Simulation summary

compound; symmetry; system; method; average nearest-neighbor outward relaxation at the defect site [Å]; displacement d_max of the most displaced host atom [Å]
monoclinic ZnMg5O6; C2/m; neutral Zn-on-Mg antisite (ZnMg) (site 1 of 3), 24 atoms/cell; DFT-PBE; 0.029; 0.030
monoclinic SiGe5N8; Pm; neutral N vacancy defect (VN) (site 1 of 8), 28 atoms/cell; DFT-PBE; -0.076; 0.332